Computed values

When an intermediate in the gas-phase ligand metathesis RhHCl₂ + BH₃ → RhH₂Cl + BH₂Cl (triplet, with both the old and the new bonds, off the path) is calculated with ωB97X-D3(BJ), the B-Cl distance (bond that the reaction forms) is 1.88 Å and the B-Cl Mayer bond order (bond that the reaction forms) is 0.92.